Within transition-state theory on r2SCAN+rVV10 (no better than guessing on published processes), the initial uptake of trimethylaluminium with no inhibitor on bare TiN(100) versus amorphous SiO2 with 4.1 OH per nm² (precursor at 10 Pa) (remark: this method missed its lab check on sticking probabilities; first steps on ideal surfaces, not a film's selectivity; one patch of a glass that a learned potential made; the limits are for a further step that takes 1 s or no time; the slab has a lower form; this approach missed its lab check on selectivity; uptake on TiN(100) may be too high) is found to have a log₁₀ of uptake rate on TiN(100) over SiO₂ (lower limit, 350 °C) of -4.1 and an upper end of the estimated range of log10 of the TiN(100)-to-SiO₂ uptake rate ratio at 350 °C of 0.0.